BaCa2SeO6 (R-3); r2SCAN+D4; mean electronic relative permittivity 3.559; long-wavelength refractive index (mean over directions) 1.887; birefringence (extraordinary less ordinary index) -0.014
cotunnite-type CaCl₂ (Pnma); DFT (r2SCAN); mean electronic relative permittivity 3.171; long-wavelength refractive index (mean over directions) 1.781 [observed: CaCl2 (hydrophilite, Pnnm): refractive index = 1.605 (at 589 nm)]
In₂NaI₂Cl (C2/c); DFT (PBEsol); mean electronic relative permittivity 7.056; long-wavelength refractive index (mean over directions) 2.656
AuZn2AlTe4 (I-42m); DFT (r2SCAN) (remark: doubtful: two programs disagree under PBEsol); mean electronic relative permittivity 8.978; long-wavelength refractive index (mean over directions) 2.996